formula & symmetry & case & theory & remark & result \\
\hline
Ni4Co4Si3Ge & Pm & - & DFT-PBEsol & - & D(E) averaged from about 0.4 eV below to about 0.4 eV above EF 0.809 states/eV per atom \\
MoPt6Pd & P4/mmm & Au substituting for Pt (next to 4 Pd and 8 Pt), 1 in 24 & r²SCAN+rVV10 & - & D(E) averaged from about 0.4 eV below to about 0.4 eV above EF 0.916 states/eV per atom \\
CaRhN & P42/mmc & neutral C interstitial, 24-atom cell & vdW-DF3-opt1 & - & D(E) averaged from about 0.4 eV below to about 0.4 eV above EF 0.422 states/eV per atom \\
Co₂Si₂Zr & I4/mmm, No. 139 & substitutional gold impurity at the cobalt site, site fraction 1/10 & DFT-r2SCAN & - & D(E) averaged from about 0.4 eV below to about 0.4 eV above EF 0.540 states/eV per atom \\
fcc Fe & Fm3̄m, No. 225 & cobalt on a lattice site, Co doping level: 12.5% & DFT-HSE06 & - & D(E) averaged from about 0.4 eV below to about 0.4 eV above EF 0.652 states/eV per atom; spin polarization near EF -65.60 %; total spin moment per cell 23.36 μ_B; maximum atom-resolved spin moment 3.183 μ_B \\
C₅Mo₄SiW₂ & P3m1, No. 156 & substitutional gallium impurity at the silicon site, site fraction 1/4 & rev-vdW-DF2 & - & D(E) averaged from about 0.4 eV below to about 0.4 eV above EF 0.364 states/eV per atom \\
rutile-type IrO₂ & - & substitutional carbon impurity at the oxygen site, C doping level: 3.12% & DFT-r2SCAN & - & D(E) averaged from about 0.4 eV below to about 0.4 eV above EF 0.461 states/eV per atom \\
Cu₃La₄Ru & Pmm2, No. 25 & - & DFT (LDA) & - & D(E) averaged from about 0.4 eV below to about 0.4 eV above EF 0.880 states/eV per atom \\
MoV₅ & P3̄m1, No. 164 & substitutional hafnium impurity at the vanadium site (site 1 of 3), site fraction 1/30 & DFT-HSE06 & - & D(E) averaged from about 0.4 eV below to about 0.4 eV above EF 0.902 states/eV per atom \\
MnFeSi2 & P21 & neutral H interstitial, 32-atom cell & DFT-PBEsol & - & D(E) averaged from about 0.4 eV below to about 0.4 eV above EF 0.810 states/eV per atom; spin polarization near EF -14.14 %; total spin moment per cell 6.165 μ_B; maximum atom-resolved spin moment 0.634 μ_B \\
TiSi2 & P3212 & Mo substituting for Si, 1 in 18 & DFT-r2SCAN & - & D(E) averaged from about 0.4 eV below to about 0.4 eV above EF 0.448 states/eV per atom \\
layered perovskite O₄RuSr₂ & I4/mmm, No. 139 & - & HISS & - & D(E) averaged from about 0.4 eV below to about 0.4 eV above EF 0.300 states/eV per atom \\
hexagonal SnTi₃ & - & substitutional platinum impurity at the tin site, Pt doping level: 5.56% & MS0 & doubtful: the average over energy may be far from the value at the Fermi level itself, and can even change the other way & D(E) averaged from about 0.4 eV below to about 0.4 eV above EF 1.085 states/eV per atom \\
Cu₈Pd & I4/mmm, No. 139 & - & DFT-PBEsol & - & D(E) averaged from about 0.4 eV below to about 0.4 eV above EF 0.299 states/eV per atom \\
CuIr₅MoW₅ & Pm, No. 6 & neutral tungsten vacancy defect (site 1 of 5), 24 atoms per supercell & HSEsol & - & D(E) averaged from about 0.4 eV below to about 0.4 eV above EF 0.573 states/eV per atom \\
V5BGe3 & P63/mcm & Ti substituting for V (8-fold site), 1 in 20 & DFT-HSE06 & - & D(E) averaged from about 0.4 eV below to about 0.4 eV above EF 0.442 states/eV per atom \\
Cu₃La₂PdSn₄ & C222, No. 21 & substitutional antimony impurity at the tin site (site 2 of 3), site fraction 1/12 & r²SCAN+SOC & - & D(E) averaged from about 0.4 eV below to about 0.4 eV above EF 0.410 states/eV per atom \\
GeLa₂Rh₃ & R3̄m, No. 166 & neutral interstitial boron, 24 atoms per supercell & r²SCAN+SOC & - & D(E) averaged from about 0.4 eV below to about 0.4 eV above EF 0.511 states/eV per atom \\
ordered Hf₀.₅Zr₀.₅GeAs & P4mm, No. 99 & neutral hafnium on the zirconium site, 24 atoms per supercell & r²SCAN+rVV10 & - & D(E) averaged from about 0.4 eV below to about 0.4 eV above EF 0.306 states/eV per atom \\
Co₄Fe₃Mn₅Si₂Sn₂ & I4̄2m, No. 121 & - & HSE03 & - & D(E) averaged from about 0.4 eV below to about 0.4 eV above EF 0.497 states/eV per atom; spin polarization near EF -48.66 %; maximum atom-resolved spin moment 3.878 μ_B \\
Ag₂AlLa₈ & C2/m, No. 12 & - & DFT-PBEsol & - & D(E) averaged from about 0.4 eV below to about 0.4 eV above EF 1.127 states/eV per atom \\
HfSbTe & C2/m & - & HISS & - & D(E) averaged from about 0.4 eV below to about 0.4 eV above EF 0.175 states/eV per atom \\
S₄Se₄TaW₃ & Cm, No. 8 & substitutional antimony impurity at the selenium site (site 1 of 4), Sb doping level: 12.5% & HSE06+D3(BJ) & - & D(E) averaged from about 0.4 eV below to about 0.4 eV above EF 0.186 states/eV per atom \\
C₂N₃Ta₄W & Cm, No. 8 & neutral nitrogen on the carbon site (site 2 of 2), 30 atoms per supercell & r²SCAN+D3(BJ)-ATM & - & D(E) averaged from about 0.4 eV below to about 0.4 eV above EF 0.273 states/eV per atom \\
Ti3Cu & Pm-3m & Ta substituting for Ti, 1 in 24 & DFT-r2SCAN & - & D(E) averaged from about 0.4 eV below to about 0.4 eV above EF 1.358 states/eV per atom \\
TiPd2 & I4/mmm & - & DFT (LDA) & - & D(E) averaged from about 0.4 eV below to about 0.4 eV above EF 0.659 states/eV per atom \\
Pd₃S & Cmcm, No. 63 & substitutional tellurium impurity at the sulfur site, Te doping level: 12.5% & optPBE-vdW & - & D(E) averaged from about 0.4 eV below to about 0.4 eV above EF 0.608 states/eV per atom \\
IrCo6Pt & Pmmm & neutral Co-on-Ir antisite, 32-atom cell & DFT-r2SCAN & - & D(E) averaged from about 0.4 eV below to about 0.4 eV above EF 0.906 states/eV per atom; spin polarization near EF -63.41 %; total spin moment per cell 50.86 μ_B; maximum atom-resolved spin moment 2.000 μ_B \\
Heusler Co₂MnSn & - & substitutional sodium impurity at the tin site, site fraction 1/8 & SOGGA & - & D(E) averaged from about 0.4 eV below to about 0.4 eV above EF 0.669 states/eV per atom; spin polarization near EF 32.12 %; total spin moment per cell 37.73 μ_B; maximum atom-resolved spin moment 3.102 μ_B \\
Mo₂Ta & P3̄m1, No. 164 & - & HSEsol & - & D(E) averaged from about 0.4 eV below to about 0.4 eV above EF 0.440 states/eV per atom \\
ordered Mg₄.₇₅Cd₀.₂₅Au₃ & P312, No. 149 & - & BLYP & doubtful & D(E) averaged from about 0.4 eV below to about 0.4 eV above EF 0.326 states/eV per atom \\
AgAlY & P31m, No. 157 & substitutional magnesium impurity at the silver site (next to 6 Al and 3 Y), site fraction 1/9 & DFT-PBEsol & - & D(E) averaged from about 0.4 eV below to about 0.4 eV above EF 0.578 states/eV per atom \\